DFT results

| Formula | Space group | Case | Method | Remark | Result | expt. |
|---|---|---|---|---|---|---|
| Co₃Ge₂ | R3̄m | - | GGA-PBEsol | - | net magnetic moment 0.18 μB/atom | - |
| ZrV₂B₂ | I4/mmm | - | HSE06 hybrid DFT | doubtful: it includes the strain energy of another functional's geometry | formation energy -0.74 eV/atom | - |
| NbSnSeTe₃ | P3m1 | - | r2SCAN+rVV10 | - | formation energy -0.30 eV/atom | - |
| fct CoPt | - | - | PBEsol+DMFT | - | largest lasting moment of a d shell in the paramagnet 1.407 μB; largest instantaneous moment of a d shell 1.851 μB; mass enhancement of the quasiparticles 3.279 | - |
| PbHg₂MgTe₃S | P1 | - | GGA-PBEsol | - | bulk modulus 21 GPa | - |
| ordered Ga₀.₂Sc₀.₈N | I4/m | - | SevenNet-l3i5 (machine-learned potential) | - | shear modulus (Hill average) 121.5 GPa; Young's modulus (Hill average) 304.3 GPa; elastic constant C11 348.9 GPa; elastic constant C12 133.9 GPa; elastic constant C13 130.0 GPa; elastic constant C33 355.9 GPa | - |
| CdGaSbSe | R3m | - | GGA-PBEsol | - | formation energy -0.33 eV/atom | - |
| CaPd₂PSi | I4mm | - | r2SCAN meta-GGA | - | formation energy -0.91 eV/atom | - |
| Ti₂Cd | I4/mmm | in the unit cell of Ti₂Zn | r2SCAN meta-GGA | - | lowest optical phonon at the zone centre (negative if imaginary) 190.8 cm⁻¹ | - |
| Ti₂Rh₂BiAs | P4̄m2 | - | r2SCAN meta-GGA | - | hole mass (harmonic mean over directions) 0.561 m_e | - |
| Zn₇Se₂S₄Te | Cm | - | Stillinger-Weber (force field) | - | shear modulus (Hill average) 34.95 GPa; Young's modulus (Hill average) 92.33 GPa; highest zone-centre vibration of the computed cell 445.5 cm⁻¹; energy of mixing from Zn7Se6Te and Zn7S6Te in the Imm2 structure 5.260 meV/atom; Poisson's ratio (Hill average) 0.321; longitudinal speed of sound in a polycrystal 5.323 km/s | - |
| beta-gallium selenide | - | initial symmetry P63/mmc | rev-vdW-DF2 | - | formation energy -0.56 eV/atom | GaSe (phase not stated): formation enthalpy = -38 kcal/mol (298 K) |
| clinosafflorite (cobalt diarsenide) | - | under uniaxial strain of -0.5% in the [010] direction | DFT-LDA | - | calculated smallest direct gap 0.253 eV | unstrained CoAs2 (P21/c): band gap = 0.35 eV (thermal gap, approximate) |
| TaIr₂ | Cmcm | - | PET-OMat-S (machine-learned potential) | - | lowest optical phonon at the zone centre (negative if imaginary) 87.33 cm⁻¹ | - |
| Li₂AuI | Fm3̄m | - | ωB97X | - | calculated smallest direct gap 3.854 eV | - |
| RbSnP | R3m | - | GGA-PBEsol | - | formation energy -0.33 eV/atom | - |